formula  method  length of the reacting B–F bond in the first reactant [Å]  Mayer bond order of the reacting B-F bond in the first reactant  Hirshfeld charge of B in the first reactant [e]  length of the reacting Al–Cl bond in the second reactant [Å]  Al–Cl Mayer bond order in the second reactant (reacting bond)  Hirshfeld partial charge on the Al atom of the second reactant [e]
vapor-phase conversion of BF3 and AlCl3 into BClF2 and AlCl2F by exchange of ligands  ωB97X-D3(BJ)  1.32  1.25  0.43  2.07  1.27  0.54